DFT results

AcNbO4 (space group I41/a); r2SCAN+rVV10; shear modulus 32 GPa; Young's modulus 88 GPa
Cs3Mg2F7 (space group I4/mmm); r2SCAN+rVV10; shear modulus 25 GPa; Young's modulus 66 GPa
NaBe4P3 (space group Cmcm); r2SCAN; shear modulus 53 GPa; Young's modulus 131 GPa
Zr3Zn (space group Pm-3n); r2SCAN; shear modulus 54 GPa; Young's modulus 138 GPa
Na2Hf9N12 (space group C2/m); r2SCAN; shear modulus 79 GPa; Young's modulus 198 GPa
La10Al2N5 (space group P4/mmm); PBEsol; shear modulus 46 GPa; Young's modulus 115 GPa
Fe4Ir3Al (space group P21/m); r2SCAN; shear modulus 111 GPa; Young's modulus 286 GPa
tungsten(VI) oxide (space group R3c); r2SCAN+U; shear modulus 31 GPa; Young's modulus 75 GPa